In2S3 (I41/amd), (001) surface
functional: r2SCAN meta-GGA
ionization energy: 6.1 eV

CuGe<sub>12</sub>P<sub>3</sub>Si<sub>16</sub> (P1, #1), oxygen interstitial
functional: r2SCAN meta-GGA
volume that one added O atom takes up: 11.7 Å³
change of the cell's net moment with one O atom added: 0.00 μB

Cd4SiSe6 (Cc), (001) surface
functional: r2SCAN+rVV10
remark: may be polar
surface energy: 0.5 J/m2

perovskite KO<sub>3</sub>U
functional: r2SCAN meta-GGA
bulk modulus: 145 GPa